Simulation summary

| formula | symmetry | case | functional | remark | result |
|---|---|---|---|---|---|
| amorphous In-Ga-Zn-O (In:Ga:Zn = 3:2:1) | - | H atom (of a hydroxyl; nearest O at 1.028 and 1.46 Å; its O has Ga at 1.87 Å (which has 4 O), In at 2.18 Å (6 O)) at interstitial H (charge +1; as a hydroxyl; nearest metals Ga at 2.3 Å, Zn at 2.5 Å, Ga at 2.7 Å, In at 2.7 Å and Ga at 3.0 Å) | HSE06 on r2SCAN geometries | such values missed their lab check, which had only other elements; a learned potential made the glass | nuclear quadrupole coupling constant C_Q of ²H 0.136 MHz; EFG tensor asymmetry 0.15 |
| F-terminated Si<sub>0.5</sub>Ge<sub>0.5</sub>(100)-(2×1) with one F per dimer atom | - | etch step H(g) → H (on the site's neighbour Si), with the surface's Si-Si parted (the first reaction of H• near the Ge-Si back bond of (*Ge)(*Si)(*SiF)GeF), near the site: one Si that starts bonded to Si at 2.34, Si at 2.37, Si at 2.37 and Ge at 2.40 Å, 1.22 nm² cell | RPBE//r2SCAN+rVV10 | not checked against measurements; one random arrangement of the alloy | product energy minus the sum of the isolated reactant energies -0.89 eV |
| hydroxylated monoclinic ZrO2(-111), with 4.5 bridging OH per nm² | - | reaction (O)2Zr(NMe2)2* + H2O → (O)2Zr(NMe2)(OH)* + HNMe2 (co-reactant's ligand exchange; following O-H* + Zr(NMe2)4 → O-Zr(NMe2)3* + HNMe2 and then O-H* + O-Zr(NMe2)3* → (O)2Zr(NMe2)2* + HNMe2; the grafted Zr is bonded to four O of the surface), 1.33 nm² cell | HSE06-D3(BJ)//r2SCAN+rVV10 | r2SCAN+rVV10 missed its lab check on barriers; a higher saddle may lie on the way; the saddle covers only a later part of the step; the saddle covers only part of the step | reverse barrier relative to an intermediate state 0.31 eV |
| clean Ru(0001) | - | band of the Ru-C stretch of CH3 bonded to Al and Ru (mixed with the Al-C stretch of CH3 bonded to Al and Ru; one mode per cell) at the reacting site after the step AlMe3 → AlMe2* + Me*, lateral cell size 1.0 nm² | rev-vdW-DF2 | the product may have lower forms | bond length averaged over the stretching bonds 2.285 angstrom |
| indium gallium oxide (amorphous, 1 In per 2 Ga) | - | In atom (bonded to 5 O; 3.76 Å from the defect) at interstitial H (charge +1; as a hydroxyl; nearest metals Ga at 2.2 Å, Ga at 2.4 Å, Ga at 2.5 Å, In at 2.9 Å and Ga at 3.3 Å) | LAK on r2SCAN geometries | such values missed their lab check, which had only other elements; a learned potential made the glass | nuclear quadrupole interaction constant C_Q(¹¹⁵In) 396 MHz |
| sphalerite-structure GaN:(Li,P) with 8.33 at.% Li and 8.33 at.% P relative to all cations | - | zero external stress, random alloy modelled by one Ga<sub>40</sub>Li<sub>4</sub>P<sub>4</sub>N<sub>48</sub> SQS | DFT-LDA | not checked against measurements | energy difference from the wurtzite phase, E − E<sub>wurtzite</sub> -63.8 meV per formula unit |
| Zn migration along the N-terminated Cu(111)/TiN(111) coincidence interface | - | 4:3 lattice match, 30° rotation, strains of -2.4% and -2.4% in TiN | DFT (PBEsol) | the same calculation in r2SCAN missed its lab check; an idealized interface | ΔE<sub>seg</sub> (reference: most stable solute site in bulk Cu, negative = segregation favored) -0.01 eV |
| zinc-blende GaAs | F-43m | Be migration by the interstitial mechanism, path: the lowest for long-range travel, charge +2 | DFT (PBEsol) | - | migration energy barrier 0.63 eV |
| 2H-AlN | - | manganese substitutional on aluminum (Mn<sub>Al</sub>), total magnetic moment 4 μB for q = 0 and 5 μB for q = -1 | r2SCAN + one-dimensional multiphonon theory with HSE06 coupling | other routes probably dominate; such values missed their lab check badly, and real capture can be far faster | direct multiphonon-emission cross section for conduction-band electron capture at 300 K, q = 0 2.8e-24 cm² |
| orthorhombic Pbca (antipolar) ZrO<sub>2</sub> doped with Mg at a 3.12% cation-site fraction and O-deficient through 1.56% compensating and 1.56% uncompensated O-site vacancies | - | zero external stress, random alloy modelled by one Zr<sub>31</sub>MgO<sub>62</sub> SQS | r2SCAN+rVV10 | not checked against measurements | shortest edge length of the pseudo-cubic unit cell 5.029 angstrom; intermediate edge length of the pseudocubic cell 5.086 angstrom; pseudocubic long-axis length 5.247 angstrom |
| C diffusion along the Σ19 (116)[1-10] symmetric tilt grain boundary in bcc Mo | - | - | DFT (PBEsol) | the same calculation in r2SCAN missed its lab check | energy barrier for interstitial carbon migration parallel to [1-10] 1.12 eV; energy barrier for interstitial carbon migration parallel to [33-1] 3.48 eV |
| fluorinated monoclinic HfO2(-111), with 18.3 F per nm² | - | ligand transfer F* + Al(CH3)3 → CH3* + AlF(CH3)2, which hands CH3 to a top Hf atom (originally bonded to 5 F and 3 O; already with 2 CH3 in place of as many F), 1.31 nm² cell | ωB97M-V//r2SCAN+rVV10 | not checked against measurements; the starting surface has a lower form; the surface is metastable, as it has a lower form | reactant adsorption energy before reaction (negative means binding) -0.85 eV |
| interstitial H in amorphous In-Zn oxide (In:Zn = 2:1) | - | 168-atom sample no. 6 | r2SCAN + transition-state theory | a learned potential made the glass; not checked against measurements | H/D isotope effect on diffusivity (D<sub>H</sub>/D<sub>D</sub>) at 300 °C 1.7 |
| Hf–Br bond cleavage HfBr* → Hf* + Br* on the Hf/N-terminated (100) face of HfN | - | - | optB88-vdW//rev-vdW-DF2 | the same calculation in rev-vdW-DF2 missed its lab check | forward barrier E<sub>a</sub>,fwd, referenced to the adsorbed reactant 0.58 eV |
| amorphous In-Ga oxide (In:Ga = 1:1) | - | Ga atom (bonded to 5 O; 3.43 Å from the defect) at interstitial H (charge -1; as a hydroxyl; nearest metals Ga at 2.4 Å, In at 2.5 Å, In at 2.6 Å, Ga at 3.1 Å and In at 3.2 Å) | LAK on r2SCAN geometries | such values missed their lab check; a learned potential made the glass; metals trap two of the electrons, and in HSE06 such forms are almost never as stable as charge +1; includes a lasting rearrangement of the glass | C_Q(⁷¹Ga) 7.7 MHz |
| 4H-SiC(11-20) with 0.9 HF nm⁻² adsorbed on the initially clean surface | - | reaction HF(g) → HF(surface, split or whole), lateral cell area of 1.07 nm² | HSE06//r2SCAN+rVV10 | r2SCAN+rVV10 missed its lab check on metals | avg. reaction energy, zero to current coverage -3.71 eV |